Simulation summary

amorphous InZnO_x (In/Zn = 1/2), Zn atom (bonded to 4 O; 2.83 Å from the defect) at interstitial H (charge -1; as a hydroxyl; nearest metals Zn at 2.5 Å, Zn at 2.7 Å, In at 2.8 Å, Zn at 2.8 Å and In at 3.1 Å) by LAK on r²SCAN geometries (remark: such values missed their lab check; a learned potential made the glass; it may ionize in a larger cell; metals trap two of the electrons, and in HSE06 such forms are almost never as stable as charge +1; includes a lasting rearrangement of the glass) => ⁶⁷Zn quadrupolar coupling constant C_Q -25.2 MHz
amorphous GaZnO_x (Ga/Zn = 1/1), Zn atom (bonded to 4 O at 1.95 to 2.01 Å) (the higher in coupling of 2 such), defect-free, quenched sample 4 by LAK on r²SCAN geometries (remark: such values missed their lab check; a learned potential made the glass) => ⁶⁷Zn quadrupolar coupling constant C_Q 19.6 MHz